DFT results

Q: What does r²SCAN give for Ti<sub>4</sub>SnSb<sub>2</sub> (I-42d, no. 122)?
A: The plasma energy ħω_p is 1.52 eV, the Fermi velocity v<sub>F</sub> (rms) is 2.06 ×10⁵ m/s, the ρ·λ is 46.7 ×10⁻¹⁶ Ω m², the minimum plasma frequency is 1.51 eV, the highest plasma frequency ω<sub>p</sub> in any direction is 1.52 eV and the best-axis ρλ is 46.0 ×10⁻¹⁶ Ω m².

Q: What does r2SCAN+U+rVV10 give for KTl2MnCl6 (P-1)?
A: The minimum manganese–chlorine bond distance d<sub>min</sub> is 2.29 Å, the minimum potassium–chlorine bond distance d<sub>min</sub> is 3.00 Å and the minimum thallium–chlorine bond distance d<sub>min</sub> is 3.03 Å.

Q: What does r²SCAN give for Ba<sub>2</sub>SrPt<sub>9</sub> (R-3m, no. 166)?
A: The interband part of Im ε(ω) at a photon energy of 3 eV is 12 and the interband part of Im ε(ω) at a photon energy of 5 eV is 6.0.

Task: estimate the r2SCAN+U result for AcScNpO6 (P-31c).
Answer: width of the fully spin-polarized energy window below the VBM 0.19 eV and absolute difference between majority- and minority-spin CBM energies 0.13 eV

Task: estimate the r²SCAN result for BaCaSi2 (Pmc21) (remark: metallic, and in good metals electrons carry most of the heat).
Answer: B/G 1.51, v<sub>l</sub> 4.66 km/s, v<sub>t</sub> 2.76 km/s, mean acoustic wave velocity 3.06 km/s, Debye temperature θ<sub>D</sub> 300 K and κ<sub>L</sub>,min 0.61 W/m-K

Q: What does r²SCAN give for SrSc4In5 (P4/mmm)?
A: The heat of formation is -0.5 eV/atom.

Task: estimate the r²SCAN result for Li<sub>3</sub>Y<sub>2</sub>TiS<sub>6</sub> (C2/m, no. 12).
Answer: computed electronic band gap 0.5 eV

Q: What does r²SCAN give for the 155Gd Mössbauer parameters of Gd<sub>3</sub>OSF<sub>5</sub> (Pm, no. 6)?
A: The average Mössbauer isomer shift (IS) referenced to a source in a matrix of SmPd<sub>3</sub> is 0.61 mm/s.

Task: estimate the r²SCAN result for Zr<sub>2</sub>TiAuN (P4/mmm, no. 123).
Answer: total DOS at the Fermi energy calculated with SOC 0.45 per eV per atom

Q: What does HSE give for LiBiSe<sub>2</sub> (R-3m, no. 166)?
A: The computed electronic band gap is 1.6 eV.

Q: What does r²SCAN give for SmMnSi<sub>2</sub> (Cmcm, no. 63)?
A: The orbital-resolved DOS at E<sub>F</sub> for Sm 5d (eV⁻¹ per Sm atom) is 0.28, the orbital-resolved DOS at E<sub>F</sub> for Mn 3d (eV⁻¹ per Mn atom) is 0.46 and the orbital-resolved DOS at E<sub>F</sub> for Si 3p (eV⁻¹ per Si atom) is 0.11.

Q: What does r²SCAN give for the 99Ru Mössbauer parameters of Sc<sub>8</sub>Ni<sub>2</sub>Ru (C2/m, no. 12)?
A: The isomer shift at Ru nuclei with respect to a metallic Ru absorber is 0.20 mm/s, the Ru Mössbauer quadrupole coupling constant e²qQ is 0.37 mm/s, the main component V<sub>zz</sub> of the EFG tensor at Ru is 4.83 ×10²¹ V/m² and the ruthenium electric field gradient (EFG) asymmetry parameter is 0.27.

Task: estimate the r²SCAN result for TaCuSn<sub>2</sub> (P4/nmm, no. 129).
Answer: interband part of Im ε(ω) at a photon energy of 0.5 eV 23, interband part of Im ε(ω) at a photon energy of 0.75 eV 24, interband part of Im ε(ω) at a photon energy of 1 eV 23, interband part of Im ε(ω) at a photon energy of 1.25 eV 37, interband part of Im ε(ω) at a photon energy of 1.5 eV 31 and interband part of Im ε(ω) at a photon energy of 2 eV 28

Task: estimate the r2SCAN+rVV10 result for K<sub>2</sub>NaH<sub>2</sub>IO<sub>6</sub>·4H<sub>2</sub>O (P-1, no. 2).
Answer: C<sub>24</sub> 2.1 GPa, C<sub>25</sub> 1.8 GPa, C<sub>26</sub> -5.4 GPa, C<sub>34</sub> 5.9 GPa, C<sub>35</sub> 2.8 GPa and C<sub>36</sub> -2.9 GPa

Q: What does r²SCAN give for Tl2Sr(SeO4)2 (R-3m)?
A: The G-modulus is 8.9 GPa, the modulus of elasticity in tension is 24.7 GPa, the Poisson ratio is 0.39, the crystal density is 6.11 g/cm³, the bulk modulus is 36.6 GPa and the universal anisotropy index A^U is 2.3.

Q: What does r²SCAN give for La<sub>8</sub>In<sub>3</sub>Sn (Pmmn, no. 59)?
A: The closest La–La contact distance is 3.14 Å, the minimum lanthanum–indium bond distance d<sub>min</sub> is 3.26 Å and the minimum lanthanum–tin bond distance d<sub>min</sub> is 3.26 Å.

Task: estimate the r²SCAN result for Fe<sub>2</sub>Rh<sub>3</sub>Zn (P4/mmm, no. 123).
Answer: intensity reflection coefficient at 450 nm 60 %, intensity reflection coefficient at 550 nm 61 %, intensity reflection coefficient at 633 nm 59 % and intensity reflection coefficient at 650 nm 59 %

Q: What does r²SCAN give for Ba2PtGe3 (Fmmm)?
A: The number of 4p electrons per germanium atom in filled states is 3.2 and the occupied Ge 4p band centre relative to E<sub>F</sub> is -2.60 eV.

Task: estimate the r²SCAN result for ScIr2PdB (P4/mmm).
Answer: heat of formation -0.7 eV/atom

Q: What does r²SCAN give for Tb<sub>2</sub>Tl (Pmmn, no. 59)?
A: The ρλ product along the least favorable axis is 49.1 ×10⁻¹⁶ Ω m² and the transport spin polarization is 19 %.

Q: What does r²SCAN give for NiSn2Te2F2 (P-4m2)?
A: The average Bader charge of Ni is 0.09 e, the average Bader charge of Sn is 1.25 e, the average Bader charge of Te is -0.46 e and the average Bader charge of F is -0.83 e.

Q: What does r²SCAN give for RbHgF<sub>5</sub> (C2/m, no. 12)?
A: The C<sub>44</sub> is 7.9 GPa, the C<sub>55</sub> is 9.0 GPa, the C<sub>66</sub> is 8.1 GPa, the C<sub>15</sub> is -1.6 GPa, the C<sub>25</sub> is 0.3 GPa and the C<sub>35</sub> is -0.3 GPa.

Task: estimate the r2SCAN+rVV10 result for CsYTiS<sub>4</sub> (P2<sub>1</sub>/m, no. 11).
Answer: energy above the ground-state hull 33 meV per atom, atomization energy per atom 5.07 eV/atom and crystal density 3.37 g/cm³

Task: estimate the r²SCAN result for Ba2SrAl2Sn2 (Immm).
Answer: C<sub>11</sub> 84.1 GPa, C<sub>12</sub> 15.1 GPa, C<sub>13</sub> 18.6 GPa, C<sub>22</sub> 55.8 GPa, C<sub>23</sub> 17.2 GPa and C<sub>33</sub> 63.3 GPa

Q: What does r²SCAN give for CaScGa<sub>2</sub> (P4/mmm, no. 123)?
A: The average Bader charge of Ca is 1.29 e, the average Bader charge of Sc is 1.41 e and the average Bader charge of Ga is -1.35 e.

Task: estimate the r²SCAN result for Ca<sub>2</sub>Ir<sub>2</sub>Zn<sub>3</sub> (C2/m, no. 12).
Answer: C<sub>44</sub> 53.2 GPa, C<sub>55</sub> 29.1 GPa, C<sub>66</sub> 26.3 GPa, C<sub>15</sub> -2.7 GPa, C<sub>25</sub> 12.6 GPa and C<sub>35</sub> 30.2 GPa

Task: estimate the r²SCAN result for the 99Ru Mössbauer spectrum of Sr2Ru3O10 (P-1).
Answer: ⟨δ⟩ relative to Ru metal 0.14 mm/s

Q: What does r2SCAN+rVV10 give for Rb<sub>3</sub>K<sub>2</sub>BaBr<sub>6</sub> (C2/m, no. 12)?
A: The number of 4p electrons per rubidium atom in filled states is 6.0, the occupied Rb 4p band centre relative to E<sub>F</sub> is -14.18 eV, the number of 3p electrons per potassium atom in filled states is 5.8, the occupied K 3p band centre relative to E<sub>F</sub> is -16.85 eV, the number of 5p electrons per barium atom in filled states is 5.8 and the occupied Ba 5p band centre relative to E<sub>F</sub> is -15.85 eV.

Q: What does r²SCAN give for orthorhombic perovskite LaScO<sub>3</sub>?
A: The electron density-of-states effective mass is 1.4 m_0, the N<sub>C</sub> (300 K) is 4.3e+19 per cm³, the spacing of the two lowest CBs is 0.25 eV, the valence-band hole effective mass is 2.5 m_0, the density of states effective mass of holes is 4.5 m_0 and the effective density of states in the valence band at 300 K is 2.4e+20 per cm³.

Q: What does r2SCAN+U give for RaV<sub>2</sub>(P<sub>2</sub>O<sub>7</sub>)<sub>2</sub> (P-1, no. 2)?
A: The volume magnetization μ<sub>0M</sub> is 0.16 T.

Task: estimate the r2SCAN+U result for NaCeP4O12 (P21/c).
Answer: width of the fully spin-polarized energy window below the VBM 2.97 eV and absolute difference between majority- and minority-spin CBM energies 0.88 eV

Task: estimate the r2SCAN+U result for NiCo(PO<sub>4</sub>)<sub>2</sub> (P2<sub>1</sub>/m, no. 11).
Answer: computed direct gap E<sub>g</sub>^dir 0.43 eV